Calculated properties

- Ge3Hf5Si (Pnma): r²SCAN density 11.42 g/cm³, energy above competing phases -4 meV/atom, cohesive energy 6.13 eV/atom, states at Fermi level 0.33 per eV per atom
- ordered Cs0.8Rb0.2F (I4/m): r²SCAN density 4.51 g/cm³, energy above competing phases 5 meV/atom, cohesive energy 3.64 eV/atom
- N4Na2PV (I-4): r²SCAN density 3.09 g/cm³, energy above competing phases 4 meV/atom, cohesive energy 4.52 eV/atom
- monoclinic Cu2S3Si: r²SCAN+rVV10 density 4.04 g/cm³, energy above competing phases 3 meV/atom, cohesive energy 4.27 eV/atom [experimental value: density = 3.63 g/cm³ (low-temperature)]